Computed values

We ran DFT-PBE on AlAs3Ga2In3P3 (space group P31c) and found that its density is 4.585 g/cm³, its mean distance to the nearest neighbour is 2.503 Å, its lattice constant a is 7.126 Å and its lattice constant c is 13.65 Å.
When B4In2N3P3 (space group Cm) is calculated with DFT-PBEsol, the density is 4.826 g/cm³, the mean distance to the nearest neighbour is 1.774 Å, the lattice constant a is 11.97 Å, the lattice constant b is 2.876 Å, the lattice constant c is 8.201 Å and the β of the conventional cell is 96.33 °.
When zirconium silicate (space group C2) is calculated with DFT-PBE, the density is 2.139 g/cm³, the mean distance to the nearest neighbour is 1.712 Å, the lattice constant a is 5.877 Å, the lattice constant b is 10.18 Å, the lattice constant c is 9.519 Å and the β of the conventional cell is 90.00 °. Measurements on ZrSiO4 (phase not stated) find a density of 4.56 g/cm³.
When ordered Hf0.5Ti0.5Se2 (space group Pc) is calculated with DFT-PBEsol, the density is 6.884 g/cm³, the mean distance to the nearest neighbour is 2.498 Å, the lattice constant a is 6.403 Å, the lattice constant b is 6.037 Å, the lattice constant c is 6.837 Å and the β of the conventional cell is 98.15 °.
We ran DFT-PBE on Li2ZnO2 (space group P21/c) and found that its density is 3.447 g/cm³, its mean distance to the nearest neighbour is 1.917 Å, its lattice constant a is 7.137 Å, its lattice constant b is 5.798 Å, its lattice constant c is 5.182 Å and its β of the conventional cell is 90.97 °.
We ran DFT-PBEsol on CeYNi6B4 (space group P6/mmm) and found that its density is 7.859 g/cm³, its mean distance to the nearest neighbour is 2.226 Å, its lattice constant a is 5.015 Å, its lattice constant c is 6.059 Å and its mean distance from the Ni site to its 4 nearest neighbours is 2.095 Å.
When PtSiTi (space group F-43m) is calculated with DFT-PBEsol, the density is 9.014 g/cm³, the mean distance to the nearest neighbour is 2.531 Å, the lattice constant a is 5.845 Å and the mean distance from the Ti site to its 4 nearest neighbours is 2.531 Å.
When zinc blende aluminum phosphide (-1% (110) biaxial strain) is calculated with DFT-PBEsol, the density is 2.382 g/cm³, the mean distance to the nearest neighbour is 2.354 Å, the shortest distance from P to its first shell of neighbours is 2.354 Å, the longest distance from P to its first shell of neighbours is 2.364 Å and the strain normal to the (110) plane is 0.691 %. Experimentally, unstrained AlP (zincblende, F-43m) has a density of 2.42 g/cm³ (298 K).
We ran DFT-PBEsol on MoNbSe6V2 (space group R3) (remark: doubtful) and found that its density is 6.695 g/cm³, its mean distance to the nearest neighbour is 2.492 Å, its lattice constant a is 6.111 Å, its lattice constant c is 17.59 Å and its mean distance from the Se site to its 4 nearest neighbours is 2.527 Å.
When ordered Nb0.25Ta0.75Si (space group Pmmm) is calculated with DFT-PBE, the density is 9.807 g/cm³, the mean distance to the nearest neighbour is 2.597 Å, the lattice constant a is 3.567 Å, the lattice constant b is 4.702 Å, the lattice constant c is 7.552 Å and the mean distance from the Ta site to its 12 nearest neighbours is 2.855 Å.
When Ba2O6SnTi (space group Fm-3m) (-0.8% (001) biaxial strain) is calculated with DFT-PBEsol, the density is 6.800 g/cm³, the mean distance to the nearest neighbour is 2.148 Å, the shortest distance from Ti to its first shell of neighbours is 1.955 Å, the longest distance from Ti to its first shell of neighbours is 1.983 Å and the strain normal to the (001) plane is 0.551 %.
We ran DFT-r2SCAN on GaN6Sc5 (space group P-6m2) and found that its density is 3.996 g/cm³, its mean distance to the nearest neighbour is 2.126 Å, its lattice constant a is 3.681 Å, its lattice constant c is 13.40 Å and its mean distance from the Sc site to its 4 nearest neighbours is 2.149 Å.
When CNNbZr (space group P4/mmm) is calculated with DFT-PBEsol, the density is 7.590 g/cm³, the mean distance to the nearest neighbour is 2.238 Å, the lattice constant a is 3.205 Å, the lattice constant c is 4.477 Å and the mean distance from the Zr site to its 6 nearest neighbours is 2.257 Å.
When NbO10PTa2 (space group Pm) is calculated with DFT-PBE, the density is 5.744 g/cm³, the mean distance to the nearest neighbour is 1.779 Å, the lattice constant a is 4.026 Å, the lattice constant b is 3.789 Å, the lattice constant c is 12.24 Å and the β of the conventional cell is 90.53 °.
When HgPbSTe (space group P3m1) is calculated with DFT-PBE, the density is 6.563 g/cm³, the mean distance to the nearest neighbour is 2.807 Å, the lattice constant a is 4.340 Å, the lattice constant c is 8.802 Å and the mean distance from the Pb site to its 4 nearest neighbours is 3.124 Å.
When CaO6PbRu2 (space group I-42m) is calculated with DFT-r2SCAN, the density is 7.575 g/cm³, the mean distance to the nearest neighbour is 2.090 Å, the lattice constant a is 5.470 Å, the lattice constant c is 7.993 Å and the mean distance from the Pb site to its 8 nearest neighbours is 2.645 Å.